When Fe3PtNi8 [Pmmm] ((100)-plane biaxial strain: +1.5%) is calculated with EAM (force field), the volume per atom is 11.3 Å³/atom.
We ran LDA on Pb3SiC2 [P3m1] and found that its formation energy per atom is 0.83 eV per atom.
When Al3B5As8 [Pm] (at 6 GPa) is calculated with PBE+D3(BJ), the mean density of states in a window of roughly ±0.4 eV centred on E_F is 0.220 states/eV per atom.
When Mg2YTaO6 [P4/mmm] is calculated with GGA-PBEsol, the minimum optical phonon frequency ω_min at the Γ point (imaginary modes negative) is -333.6 cm⁻¹.
We ran GGA-PBEsol on elpasolite Cs2LiLaCl6 [Fm-3m] and found that its volume per atom is 29.7 Å³/atom.
When TiRuCN [R3m] is calculated with r²SCAN, the formation energy per atom is -0.56 eV per atom.
When AgCuAl [P3m1] (under uniaxial strain of +1.2% in the [0001] direction) is calculated with GGA-PBEsol (remark: doubtful), the ΔE vs. the undeformed cell is 1.016 meV atom⁻¹.
When FePt (P4/mmm) is measured, a = 2.719, c = 3.722 Å (ordered FePt, small tetragonal cell). When FePt (tetraferroplatinum, P4/mmm) is measured, the density is 15.07 g/cm³. When fct FePt is calculated with GGA-PBEsol, the mass per unit volume is 15.54 g cm⁻³, the mean nearest-neighbor separation is 2.656 Å, the a-axis length is 2.687 Å, the lattice constant c is 3.712 Å and the average nearest-neighbor distance at the 12-coordinate Pt site is 2.667 Å.
When Bi3AsSeTe5 [Cm] is calculated with LDA, the formation energy per atom is -0.17 eV per atom.
We ran RPBE on In2GaAsSb2 [P3m1] (at 3 GPa) and found that its volume per atom is 31.0 Å³/atom.
Experimentally, AlPO4 (berlinite, P3121) has a bulk modulus of 36 GPa (single crystal, isothermal, pressure derivative assumed 4, static compression). When AlPO4 [I-4] is calculated with r²SCAN, the bulk modulus B is 21 GPa.
When ordered Ge0.25Si0.75 [R3] is calculated with GGA-PBEsol (remark: doubtful: it includes the strain energy of another functional's geometry), the formation energy per atom is 0.02 eV per atom.
When Hg2NiOF4 [Cmc21] is calculated with PBE+U, the a-axis length is 4.522 Å, the b is 11.20 Å and the lattice constant c is 10.98 Å.
We ran GGA-PBE on HfZrCSe [R3m] ((0001)-plane biaxial strain: -1.2%) (remark: doubtful) and found that its Fermi velocity averaged over the Fermi surface is 5.265 10⁵ m/s.
We ran GGA-PBE on ordered Al0.5Ga1.5O3 [Cm] ((010) plane strained biaxially by +2%, remaining dimensions unchanged) and found that its electron effective mass m* is 0.25 m_e.
When NiAs-type NiTe (under uniaxial strain of -3% in the [0001] direction) is calculated with GGA-PBEsol, the mean transverse normal strain is 0.900 %.
When a two-dimensional (2D) nanosheet of Sc3SbTe6 is calculated with GGA-PBEsol, the mean nearest-neighbor separation is 2.853 Å, the thickness t measured between outermost atomic centres is 6.998 Å, the a-axis length is 4.107 Å, the b is 7.162 Å and the average nearest-neighbor distance at the 6-coordinate Sc site is 2.917 Å.
When NiAg2Cu4 [I4mm] (-1.5% biaxial strain in the (001) plane) is calculated with revTPSS, the mean density of states in a window of roughly ±0.2 eV centred on E_F is 0.366 states/eV per atom.
When In2AlSb3 [I-4m2] ((001)-plane biaxial strain: -0.5%) is calculated with r²SCAN, the a-axis length is 4.524 Å, the lattice constant c is 19.37 Å, the mass per unit volume is 5.209 g cm⁻³, the mean nearest-neighbor separation is 2.758 Å, the smallest first-neighbour distance of aluminum is 2.701 Å and the maximum first-shell bond length around aluminum is 2.701 Å.
We ran GGA-PBEsol on Mg2Hg2STe3 [Pmm2] and found that its volume per atom is 31.2 Å³/atom.
We ran MACE-MPA-0 (machine-learned potential) on La2ScGaO6 [P21/c] and found that its bulk modulus B is 159 GPa.
When LaRu2P2 [I4/mmm] ((110)-plane biaxial strain: -2.4%) is calculated with CHGNet 0.3.0 (machine-learned potential), the ΔE vs. the undeformed cell is 7.996 meV atom⁻¹ and the mean in-plane stress σ_∥ (positive = tensile) is -2.896 GPa.
We ran GGA-PBEsol on HfTi2VO8 [Pm] (under uniaxial strain of +2.4% in the [100] direction) and found that its volume per atom is 10.8 Å³/atom.
When Mg4VN4 [P-43m] ((001)-plane biaxial strain: +2.4%) is calculated with HSE, the net spin moment is 0.11 Bohr magnetons per atom.
When MgBa2TeO6 [Fm-3m] is calculated with r²SCAN, the minimum optical phonon frequency ω_min at the Γ point (imaginary modes negative) is 127.1 cm⁻¹.
We ran GGA-PBE on KSbP2 [Fd-3m] and found that its formation energy per atom is 0.55 eV per atom.
We ran r2SCAN+D3(BJ) on InBN2 [R3] (at 5 GPa) and found that its relative change in volume ΔV/V_0 is -5.444 %.
When PtAu3Sn4 [P2/m] is calculated with PET-OMAD-S (machine-learned potential), the volume per atom is 21.7 Å³/atom.
We ran GGA-PBE on Zr2GeSiO8 [I-4] (under uniaxial strain of +1.2% in the [110] direction) and found that its lattice constant c is 10.62 Å, its mass per unit volume is 5.437 g cm⁻³, its mean nearest-neighbor separation is 1.802 Å, its smallest first-neighbour distance of oxygen is 1.673 Å, its maximum first-shell bond length around oxygen is 1.791 Å and its mean transverse normal strain is -0.391 %.
When MnHg2Ga2 [Fmmm] is calculated with GGA-PBEsol (remark: not the ground state), the maximum first-shell bond length around mercury is 2.951 Å.
We ran PET-MAD-S 1.6 (machine-learned potential) on Sc3RuC4 [Immm] ((001)-plane biaxial strain: -2%) and found that its ΔE vs. the undeformed cell is 10.36 meV atom⁻¹ and its mean in-plane stress σ_∥ (positive = tensile) is -7.513 GPa.
When ScGaAl2N4 [Pm] (under uniaxial strain of +0.75% in the [010] direction) is calculated with GGA-PBEsol, the ΔE vs. the undeformed cell is 0.469 meV atom⁻¹ and the σ (uniaxial, tension positive) is 1.816 GPa.